Crystal; Symmetry; Case; Functional; Result
Pb2ScBiSn2O9; Cmmm; with the lattice vectors of Ba2ScBiSn2O9; r²SCAN; "average nearest-neighbor distance 2.165 Å; mean bond length between the Pb site and its 12 nearest neighbours 2.938 Å"
BaAsTe2F; C2/m; on the lattice of BaSbTe2F; r2SCAN+D3(BJ); "average nearest-neighbor distance 2.626 Å; mean bond length between the As site and its 4 nearest neighbours 2.902 Å"